- adsorbate-free (010) face of NiSi (Miller indices referred to the Pnma cell with b shortest), reaction aniline → C6H6N* + H* (by C-H scission), 1.13 nm² cell: r²SCAN+rVV10 (remark: not checked against measurements; the slab has a lower form) reaction energy (from the separated reactants to the adsorbed products) -2.17 eV
- N<sub>2</sub> adsorbed on (112)-oriented, Si-terminated tetragonal MoSi<sub>2</sub> after prior adsorption of 9.7 N atoms/nm², 1.24 nm² cell: RPBE//rev-vdW-DF2 (remark: the same calculation in rev-vdW-DF2 missed its lab check on clean surfaces; the surface itself rearranges; the layer has a lower arrangement that the search missed; may include a further rebuilding of the surface) adsorption energy (negative if bound) 0.21 eV, change in adsorption energy from the clean surface (positive if weaker) 0.15 eV
- self-supporting (110)-cut sheet of orthorhombic HfO<sub>2</sub> (polar space group Pmn2_1, No. 31) made up of 5 layers of cations, indexed on a 3.4 × 5.1 × 3.8 Å cell, with 2 H2O taken up on each face per 47 Å² cell: LDA on r²SCAN+rVV10 geometries (remark: not checked against measurements) energy relative to the bulk monoclinic (P21/c) phase and free H2O at 0 K 183.4 meV per cation, energy of the crystal that it was cut from relative to the bulk monoclinic (P21/c) phase 101.0 meV per cation
- the aqueous cleavage of the Y-O bond of Y(OH)2(H2O)-OY(OH)2(H2O) (a cluster model of Y2O3) by acid hydrolysis with H3O⁺, 3 further explicit waters, etchant at 1 mol/L, hydrolysis: B3LYP-D4/C-PCM (remark: this method missed its lab check; the metal has fewer neighbors than in many solids, so may react far more easily than its film; the metal may hold too few waters; ωB97M-V's barriers on metals are below measured ones; forms with a further bridge, which can be much lower, were left out) Gibbs energy rise at 25 °C (between the two points that set ωB97M-V's barrier) 51.3 kJ/mol
- H/Si(001)-(2×1) (fully covered apart from the reacting sites), band of the wag of SiH2 bonded to Ge and Si (one mode per cell) at the reacting site after the step Si2H6(g) → Si2H5* + H* (at the two atoms of one dimer (bare Si and bare Ge)), 2.4 nm² cell: DFT-PBEsol (remark: the product may have lower forms) harmonic wavenumber 647 cm-1
- germanium-I, substitutional boron impurity complexed with an interstitial oxygen atom, at the measured lattice, charge -1, atom: O with 1 B at 1.37 Å and 1 Ge at 1.79 Å, part of the defect: PBEsol ΔSCF on r²SCAN geometries (remark: such values missed their lab check; one k-point can split like atoms by about 0.3 eV) core-level O 1s binding-energy shift (relative to interstitial O at charge 0) 0.33 eV
- Ge at the Σ3 (112)[1-10] symmetric tilt grain boundary of bcc Mo, one solute atom per 0.73 nm²: DFT-PBEsol (remark: only its sign in r2SCAN was checked against measurements) Rice-Wang change in the work of separation per solute atom (negative if embrittling) (solute at its most stable site on either fracture surface) -1.61 eV
- NH on H-terminated Si<sub>0.5</sub>Ge<sub>0.5</sub>(100)-(2×1), with one H per dimer atom, coverage 0.82 per nm², intact: r²SCAN+rVV10 (remark: not checked against measurements; one random arrangement of the alloy; at best metastable, as a reacted form is lower in r2SCAN+rVV10; a bond of the surface opens) adsorption energy (negative if bound) -2.72 eV